Crystal  System  Functional  Remark  Result
bare NiSi(010), in the setting Pnma, whose b is the shortest axis  tricarbonyl(trimethylenemethane)ruthenium adsorbed on a full inhibitor layer of aniline (bound by aniline → C6H6N* + H*; 2.7 per nm²), less one molecule per cell,, 1.13 nm² cell, gas at 10 Pa  transition-state theory on rev-vdW-DF2//r2SCAN+rVV10  not checked against measurements; the slab has a lower form; with estimated vibrations  log10 of the equilibrium fractional coverage by the intact molecule at 250 °C, ignoring reactions -7.0
the gas-phase dissociation Hacac → CH3C(CH)OH + CH3CO  parent molecule: acetylacetone (enol)  r2SCAN-D4//ωB97X-D3(BJ)  not checked against measurements  bond dissociation energy at 0 K 4.61 eV